Computed values

[harmonic transition-state theory on optB88-vdW//rev-vdW-DF2] *CH3C(CH2)CH3 + *O → *CH3C(CH2)CH2 + *OH on Mo(110) (remark: the same calculation in rev-vdW-DF2 missed its lab check on barriers): 200 °C forward rate constant per site at unit coverages, log10(k/s⁻¹) = -0.1, 300 °C forward rate constant per site at unit coverages, log10(k/s⁻¹) = 2.2, 400 °C forward rate constant per site at unit coverages, log10(k/s⁻¹) = 3.8, log10(k_rev/s⁻¹) at 300 °C, per site at unit coverages = 5.1
[HSE06 on r2SCAN geometries] amorphous In-Ga-Zn oxide (In:Ga:Zn = 1:2:1), Ga atom (with a share of the trapped electrons; neighbours O at 1.86, 1.87 and 1.91 Å; nearest metal Zn at 2.70 Å; 1.61 Å from the defect) at an O vacancy (charge 0; the missing O was bonded to 2 Ga and 1 Zn; nearest metals Zn at 1.6 Å, Ga at 1.6 Å, Ga at 1.6 Å, Ga at 3.1 Å and Ga at 3.3 Å) (remark: such values missed their lab check; a learned potential made the glass): NQCC C_Q for Ga-71 = 9.2 MHz, EFG tensor asymmetry = 0.60
[HSE06 at r2SCAN's lattice] HfZrO4 (space group #7), defect pair of a F dopant on an O site and a H interstitial defect, polar orthorhombic phase, Hf and Zr in alternate (001) planes, charge -2, at a 3-fold site of O, C1 symmetry, local vibrational mode: the 3rd highest of 3: harmonic wavenumber for a supercell of 96 lattice sites with single-k-point sampling = 872 1/cm
[ωB97M-V/SMD//B3LYP-D4 with 12 explicit outer waters] reaction of [Cu(H2O)4]⁺ with C6H4NO2⁻ in water yielding dissolved [Cu(C6H4NO2)(H2O)] plus 3 H2O, ligand, in any protonation state: picolinate (remark: this method missed its lab check; the method's mean absolute error on like measurements is 1.8 log units): log10 of the stability constant at 25 °C = 5.1, standard Gibbs energy of reaction (ΔrG°) at 25 °C = -29.2 kJ/mol
[r2SCAN+rVV10] S-adsorbed Ni(100) (θ = 4.2 S/nm², initially adsorbate-free surface), 0.96 nm² cell: mean Bader charge of added S bonded to 4 Ni = -0.58 e, mean S-Ni bond length for added S bonded to 4 Ni = 2.189 angstrom
[RPBE on r2SCAN geometries] Ru (space group #194), (0001) intrinsic stacking fault with ...ABABCACA... stacking, under 2% tensile biaxial strain in the plane (remark: not checked against measurements): planar fault energy = 642 mJ/m²
[r2SCAN] a-In-Zn-O (cation ratio In:Zn = 1:3), O atom (bonded to 3 In and 1 Zn; 3.45 Å from the defect) at an O vacancy (charge 0; the missing O was bonded to 2 In and 2 Zn; nearest metals Zn at 1.5 Å, In at 1.9 Å, In at 2.4 Å, Zn at 2.6 Å and Zn at 3.0 Å) (remark: not checked against measurements; a learned potential made the glass; it may ionize in a larger cell; includes a lasting rearrangement of the glass; with the core hole its sign may differ): initial-state O 1s core-level binding energy shift relative to the O average in the defect-free film = 0.40 eV, change in the atom's initial-state O 1s binding energy on introducing the defect = 0.22 eV
[ωB97M-V/SMD//B3LYP-D4 with 12 explicit outer waters and a learned potential's vibrations] aqueous conversion of [VO(C2O4)(OH)(H2O)2] (octahedral, singlet, ligand bound by 2 carboxyl O) to [VO2(C2HO4)(H2O)2] (octahedral, singlet, ligand bound by 2 carboxyl O, protonated at carboxyl O), balanced by liquid water; ligand, in any protonation state: oxalate (remark: not checked against measurements; unsure by about 10 kJ/mol): standard Gibbs energy difference (products − reactants) at 25 °C = 19.0 kJ/mol
[PW6B95-D3(BJ)//ωB97X-D3(BJ)] ligand-exchange intermediate for MoCl4(g) + AlI3(g) → MoCl3I(g) + AlClI2(g), triplet, with both the old and the new bonds (remark: not checked against measurements): enthalpy change from the free reactants at 298 K = -89.4 kJ/mol
[RPBE on rescaled r2SCAN geometries] RuAl (space group Pm-3m), free-standing 1.56 nm diameter [111] nanowire, 74 atoms per repeat, as Al37Ru37 (remark: functionals differ widely on its moments): largest atomic moment, m_max = 0.26 μ_B, lowest site magnetic moment (largest moment taken as positive) = -0.02 μ_B, net magnetic moment per 74-atom cell (sum of atomic moments) = 3.28 μ_B
[LDA] zinc blende AlN with Sb on 25% of the cation sites, stress-free, one quasi-random Al36Sb12N48 cell (remark: not checked against measurements): a-axis length = 4.531 angstrom
[r2SCAN] α-quartz SiO2 (space group P3221), Al on Si's site next to a vacancy of O, charge -1 (remark: such values missed their lab check): initial-state chemical shift of the oxygen 1s binding energy for one atom 2.0 Å from the centre of the defect, referenced to the perfect lattice = -2.13 eV, initial-state O 1s BE shift vs. pristine bulk (one atom at 2.1 Å from the defect center, lower-valued of 2 distinct environments there) = -2.17 eV, O 1s BE(defective) − BE(pristine), initial state only, single atom, higher-valued of 2 kinds of site at 2.1 Å from the defect centre = -2.09 eV, initial-state chemical shift of the oxygen 1s binding energy for one atom 2.9 Å from the centre of the defect, referenced to the perfect lattice = -1.23 eV, initial-state chemical shift of the oxygen 1s binding energy for one atom 3.0 Å from the centre of the defect, referenced to the perfect lattice = -1.14 eV, initial-state chemical shift of the oxygen 1s binding energy for one atom 3.1 Å from the centre of the defect, referenced to the perfect lattice = -1.09 eV
[PBEsol + defect scattering theory] Ta (space group #229), B at a substitutional site: specific residual resistivity (dilute limit) = 5.64 μΩ cm per at.%
[B3LYP-D4/C-PCM] third transition state in the aqueous cleavage of the Si-O bond of SiF2-O in the ring SiF2O(SiH2O)3 (a cluster model of SiO2) by acid hydrolysis with H3O⁺, 3 further explicit waters, etchant at 1 mol/L, associative path; at this point: H transfer: internuclear distance of the scissile Si–O bond to the leaving group = 1.826 angstrom, imaginary-mode frequency νi (magnitude) = 501 1/cm
[rev-vdW-DF2] SiH3Cl on a C54 TiSi2(131) surface terminated by both Si and Ti atoms (indexed with a < b < c) (remark: this method missed its lab check; some starts fell apart, so it may be short-lived): adsorption energy ΔE_ads (exothermic negative) = -1.58 eV, ΔE_form with SiH4, HCl and H2 gases as the energy reference = -2.34 eV
[HSE06 on r2SCAN geometries] amorphous In-Ga-Zn-O (In:Ga:Zn = 3:1:1), O atom (bonded to 3 In at 2.10 to 2.14 Å) (the higher in coupling of 2 such), defect-free, quenched sample 3 (remark: such values missed their lab check; a learned potential made the glass): C_Q (e²qQ/h) of ¹⁷O = 5.30 MHz
[TASK on r2SCAN geometries] Sn-substituted 4H-SiC (P63mc, dopant concentration 7.6×10²⁰ cm⁻³, 1.56% of C positions), periodic array of neutral dopants, site beside 4 Si (hexagonal), at the undoped r2SCAN lattice, site symmetry 3m, no spin-orbit coupling (remark: not checked against measurements; another form is close in energy, and other methods may prefer it): conduction band velocity normalized to the undoped band's at the level one electron per dopant would reach (corrected for the dopant array's band folding) = 1, Bloch character of the unfolded conduction band at the filling level for one electron per dopant atom = 95 %, fraction of conduction-band weight on tin at the level one electron per dopant would fill to = 2.7 %, host CB weight on the substitution site before doping (at EF for one electron per dopant) = 0.3 %
[HISS] an O vacancy near the interface of Si2N2O on Si(001), 1.8 Å into the amorphous Si2N2O from interface 2, at a site bonded to 2 Si (remark: one site in one model; a lower state of another sort isn't counted; the same calculation in HSE06 missed its lab check): effective correlation energy U (negative for negative-U behavior), charge state +1 = 0.63 eV
[r2SCAN on r2SCAN+rVV10 geometries] substrate-free HfO2 film 6 cation layers thick, cut parallel to the (110) plane of the tetragonal P42/nmc crystal, indexed on a 3.6 × 3.6 × 5.2 Å cell, with 1 H2O taken up on each face per 26 Å² cell (remark: the same calculation in r2SCAN+rVV10 missed its lab check; it may have no barrier to the lower form; the bare film was held to its symmetry; only metastable): reaction energy per H2O taken up by the bare film (negative if exothermic) = -1.982 eV
[ωB97M-V//ωB97X-D3(BJ)] the gas-phase dissociative ionization e⁻ + 4-CF3C6H4NH2 → C6H6N⁺ (SMILES Nc1cc[c]cc1) + CF3 + 2 e⁻, parent molecule: 4-(trifluoromethyl)aniline: 0 K thermochemical limit for the reaction = 12.49 eV
[ωB97M-V on a saddle from the learned potential OrbMol-v2] addition MoO2Cl2(g) + CH4(g) → Mo(CH3O)(OH)Cl2(g) (remark: not checked against measurements; DFT didn't confirm this saddle): saddle-point electronic energy on the singlet PES relative to the reactant asymptote = 326.5 kJ/mol
[HSE06 (partly with r2SCAN force constants) + T-matrix and Boltzmann transport] cubic BP, Hf dopant on a B site, charge +1, Hf relaxed off the site, no free-carrier scattering, 1e20 defects/cm³ (remark: the same calculation in r2SCAN missed its lab check on dopants that give free carriers; from a small supercell, whose images affect the defect strongly): average inverse phonon lifetime due to defects at 1.5 THz = 1.8 ns⁻¹, average inverse phonon lifetime due to defects at 2 THz = 9.6 ns⁻¹, average inverse phonon lifetime due to defects at 3 THz = 610 ns⁻¹, average inverse phonon lifetime due to defects at 4 THz = 170 ns⁻¹, average inverse phonon lifetime due to defects at 6 THz = 120 ns⁻¹, average inverse phonon lifetime due to defects at 8 THz = 170 ns⁻¹
[ωB97M-V/SMD//B3LYP-D4] reaction H2O + GeH(GeH3)2(SiH3) → GeH4 + GeH(OH)(GeH3)(SiH3) in aqueous solution, undissociated molecules at 1 mol/L in pure water, no explicit solvent (remark: checked against only a few measurements): Gibbs free energy of reaction at 25 °C = 17.9 kJ/mol, reaction energy (electronic, no ZPE or thermal corrections) = 37.8 kJ/mol
[transition-state theory on rev-vdW-DF2//r2SCAN+rVV10] H-covered Si(001)-2×1 with unrebonded SB steps, reaction Si3H8(g) + H* → SiH3* + Si2H6(g) (exchange with a surface group; the molecule's Si atom gives one of its own H atoms to the leaving group, and takes the surface's) at a surface Si atom at a step's edge, 4.73 nm² cell (remark: not checked against measurements): log10 of the gas-surface reaction rate in s⁻¹ per free site at a reactant gas pressure of 1 Torr and 400 °C = -8.0, log10 of the gas-surface reaction rate in s⁻¹ per free site at a reactant gas pressure of 1 Torr and 600 °C = -5.8, log10 of the gas-surface reaction rate in s⁻¹ per free site at a reactant gas pressure of 1 Torr and 800 °C = -4.4, log10 of the gas-surface reaction rate in s⁻¹ per free site at a reactant gas pressure of 1 Torr and 1000 °C = -3.4, log10 of the rate constant in s⁻¹ from the adsorbed state at 400 °C = 1.3, log10 of the rate constant in s⁻¹ from the adsorbed state at 600 °C = 3.8